Hf0.5Zr0.5O2 in space group Pca2₁ (No. 29), (101) thin film, in-plane biaxial strain -2%, one Hf16Zr16O64 quasirandom supercell, homogeneous ferroelectric switching along the polar/spacer layer-exchange path
functional: r2SCAN
remark: the same calculation in r2SCAN+rVV10 missed its lab check; real films switch at far lower fields
homogeneous-switching coercive field from the path's steepest slope, forward: 10.7 MV/cm
backward-switching intrinsic E_c, from the steepest gradient of the energy–polarization path: 10.0 MV/cm

magnesium- and hafnium-codoped wurtzite GaN, with 16.7% and 16.7% of cation sites occupied, respectively, film orientation (0001), biaxial strain +2%, one Ga32Mg8Hf8N48 SQS, switching path: uniform, via layered hexagonal
functional: PBEsol
remark: the same calculation in r2SCAN+rVV10 missed its lab check; real films switch at far lower fields
homogeneous-switching coercive field from the path's steepest slope, forward: 19.5 MV/cm
backward-switching intrinsic E_c, from the steepest gradient of the energy–polarization path: 19.6 MV/cm

calcium- and hafnium-codoped wurtzite GaN, with 16.7% and 16.7% of cation sites occupied, respectively, film orientation (0001), biaxial strain -2%, one Ga32Ca8Hf8N48 SQS, switching path: uniform, via layered hexagonal
functional: r²SCAN+rVV10
remark: this method missed its lab check; real films switch at far lower fields
homogeneous-switching coercive field from the path's steepest slope, forward: 32.3 MV/cm
backward-switching intrinsic E_c, from the steepest gradient of the energy–polarization path: 38.0 MV/cm

La/P co-substituted Pca2₁ Hf0.5Zr0.5O2 (La on 3.12% of cation sites, P on 3.12% of cation sites), σ = 0, one Hf15Zr15LaPO64 SQS supercell, coherent polarization reversal with polar/spacer layer exchange
functional: r2SCAN
remark: the same calculation in r2SCAN+rVV10 missed its lab check; real films switch at far lower fields
homogeneous-switching coercive field from the path's steepest slope, forward: 11.4 MV/cm
backward-switching intrinsic E_c, from the steepest gradient of the energy–polarization path: 6.8 MV/cm